Computed values

Ta2Se [P4/nmm] by r²SCAN+rVV10 => monolayer ionization potential 3.73 eV, vacuum level difference across the freestanding monolayer 0.00 eV, calculated ΔE_g (free-standing 1L − bulk) 0.00 eV, isolated-layer net areal moment density m/A 0 μB per nm², E_exf per unit area 34.3 meV Å⁻²